Computed values

When Re2Pt2SnSb [R3m] is calculated with DFT-PBEsol (remark: doubtful), the c is 20.51 Å.
We ran rev-vdW-DF2 on ordered HfS0.25Se1.75 [P3m1] (+1% biaxial strain in the (0001) plane) (remark: doubtful) and found that its c is 24.55 Å.
When unstrained TaMn2 (C14, P63/mmc) is measured, a = 4.87, c = 7.95 Å. When TaMn2 [P63/mmc] (-2% biaxial strain in the (10-10) plane) is calculated with DFT-PBEsol, the c is 7.638 Å, the crystallographic density Dx is 12.94 g cm⁻³, the average nearest-neighbor distance is 2.437 Å, the min. Ta–1NN distance is 2.716 Å, the d_max from Ta to its first coordination shell is 2.943 Å and the ε⊥ (normal to the (10-10) plane) is 2.233 %.
We ran DFT-PBE on Ga2AlAs3 [P3m1] (-2.4% biaxial strain in the (10-10) plane) and found that its c is 9.728 Å, its crystallographic density Dx is 4.695 g cm⁻³, its average nearest-neighbor distance is 2.453 Å, its min. Ga–1NN distance is 2.454 Å, its d_max from Ga to its first coordination shell is 2.489 Å and its ε⊥ (normal to the (10-10) plane) is 1.514 %.